compound	space group	functional	lattice thermal conductivity along a at 300 K by the Boltzmann equation in r2SCAN [W/(m K)]	lattice thermal conductivity along b at 300 K by the Boltzmann equation in r2SCAN [W/(m K)]	lattice thermal conductivity along c at 300 K by the Boltzmann equation in r2SCAN [W/(m K)]	free path beyond which half of the heat is carried at 300 K by the Boltzmann equation in r2SCAN [nm]	mean lattice thermal conductivity with one isotope of each element at 300 K by the Boltzmann equation in r2SCAN [W/(m K)]	share of the heat-carrying phonons' scattering that is by four-phonon collisions at 300 K by the Boltzmann equation in r2SCAN [%]
InSiSe$_{3}$	P-31m	r²SCAN+rVV10	4.26	4.26	1.54	53.2	3.39	5.3